DFT results

crystal, system, theory, remark, result
NO-covered Mo/N-terminated β-Mo2N(001) surface, surface cell area 1.08 nm², optB88-vdW//rev-vdW-DF2, not checked against measurements; the surface itself rearranges; lies above a mixture of thinner and denser layers in rev-vdW-DF2, "mean energy of adsorption per adsorbed species at 13.0 nm⁻² (more negative = stronger binding, zero = unbound) -2.42 eV"
adsorbed layer of AlCl on Al-terminated Al3Ti(110), surface cell area 1.4 nm², optB88-vdW//rev-vdW-DF2, not checked against measurements, "mean energy of adsorption per adsorbed species at 0.7 nm⁻² (more negative = stronger binding, zero = unbound) -1.98 eV; mean energy of adsorption per adsorbed species at 2.9 nm⁻² (more negative = stronger binding, zero = unbound) -1.93 eV; mean energy of adsorption per adsorbed species at 5.7 nm⁻² (more negative = stronger binding, zero = unbound) -1.90 eV; mean energy of adsorption per adsorbed species at 7.1 nm⁻² (more negative = stronger binding, zero = unbound) -1.88 eV; mean energy of adsorption per adsorbed species at 10.0 nm⁻² (more negative = stronger binding, zero = unbound) -1.73 eV"